Calculated properties

crystal & symmetry & system & theory & remark & result \\
\hline
CaTi2O4-type magnesium aluminate & - & - & MS1 & - & calculated widest gap near the Fermi level 5.995 eV; calculated gap between filled and empty levels 5.995 eV \\
Sc2InAl2N5 & Imm2 & - & MACE-MPA-0 (machine-learned potential) & - & formation energy -1.14 eV/atom \\
CdHgTe$_{2}$ & I$\bar{4}$2d, no. 122 & (110) surface, 11.5 Å film & PBEsol & - & calculated band gap 0.81 eV \\
Pd$_{6}$Sb$_{2}$P & P$\bar{6}$2m, no. 189 & - & r2SCAN & - & volume 16.6 Å³/atom \\
Sr$_{2}$NiPt$_{3}$SiGe$_{3}$ & P$\bar{4}$m2, no. 115 & - & PBEsol & - & volume 18.5 Å³/atom \\
Ti$_{2}$STe$_{3}$ & Pm, no. 6 & Sb at the Te position (site 2 of 3), 1 in 12 & vdW-DF-cx & doubtful: it includes the strain energy of another functional's geometry & substitution energy 1.04 eV \\
Mn$_{2}$PtPd & Pmmm, no. 47 & (110) surface, 8.9 Å film & MS1 & not the ground state & work function 4.52 eV \\
In$_{3}$Al$_{3}$P$_{4}$As$_{2}$ & P3m1, no. 156 & neutral In vacancy (site 1 of 3), 36-atom cell, from the pure elements & r2SCAN & - & formation energy 4.62 eV \\
Cu$_{2}$In$_{2}$TeS$_{3}$ & C2, no. 5 & - & PET-OMat-S (machine-learned potential) & - & transverse speed of sound in a polycrystal 2.126 km/s; elastic Debye temperature 246.5 K \\
Cu$_{3}$Sn & I4/mmm, no. 139 & neutral Sn vacancy, 32-atom cell & PBEsol & doubtful & density of states within about 0.4 eV of the Fermi level 0.244 states/eV per atom \\
HfTi$_{5}$C$_{3}$ & C2/m, no. 12 & Mo at the Hf position, 1 in 4 & HSE06 & doubtful: it includes the strain energy of another functional's geometry & substitution energy 0.04 eV \\
Sc2VO5 & I-4 & - & PBEsol & - & density of states within about 0.4 eV of the Fermi level 0.275 states/eV per atom; spin polarisation near the Fermi level 89.48 %; largest spin moment on one atom 0.943 μB \\
Pd$_{5}$AuIn$_{2}$ & I4/mmm, no. 139 & - & PBEsol & doubtful & density of states within about 0.4 eV of the Fermi level 0.512 states/eV per atom \\
YPd$_{4}$Au$_{3}$ & Pmma, no. 51 & Cd at the Pd position (site 1 of 2), 1 in 16 & r2SCAN & - & density of states within about 0.4 eV of the Fermi level 0.312 states/eV per atom \\
RbTlI2 & R-3m & (10-10) surface, 7.2 Å film & HSE06 & - & calculated band gap 3.25 eV \\
ZrS$_{2}$Br$_{2}$ & P$\bar{1}$, no. 2 & 2D sheet, 1 layer & HSE06+D3(BJ) & - & ionization energy 6.83 eV \\